Simulation summary

r2SCAN ΔSCF on r2SCAN+rVV10 geometries run on hydroxylated cubic bixbyite In2O3(111) (3.4 bridging OH/nm²), surface In atom (bonded to 5 O, and to N of the adsorbate; 1.1 Å below the adsorbate-free surface's top heavy atom; one of 2 alike) beside the adsorbed product of the step O-H* + Sn(NMe2)4 → O-Sn(NMe2)3* + HNMe2, adsorbed at a surface density of 0.56 × 10¹⁴ per cm² (remark: its lab check passed, but had no case like this; the product may have lower forms) finished: XPS chemical shift of In 3d5/2 from the substrate component = -0.09 eV, In 3d5/2 initial-state shift vs. the substrate line = -0.08 eV, ΔBE_final(In 3d5/2) vs. substrate peak = -0.01 eV
ωB97X-D3(BJ) run on transition state for gas-phase oxidative addition of SiH2Cl2 to IrCl(CO)3 to give IrH(SiHCl2)Cl(CO)3, on the singlet surface finished: imaginary frequency magnitude = 71 1/cm, total Hirshfeld charge of the reactant 1 fragment = 0.00 e
RPBE ΔSCF on r2SCAN+rVV10 geometries run on TiN(100) (clean surface), Al atom (bonded to H and 2 C, and to N of the surface) of intact adsorbed AlHMe2, adsorbed at a surface density of 0.86 × 10¹⁴ per cm² (remark: not checked against measurements) finished: core-level Al 2p3/2 binding-energy shift (relative to Al bonded to H and 2 C in gaseous AlHMe2, after adding the adsorbate-free surface's work function) = -3.57 eV
DD-RSH-CAM run on B-Nb2O5 (C2/c), Ba on Nb's site finished: most positive thermodynamically stable charge state = 3 e, lowest stable charge state = -3 e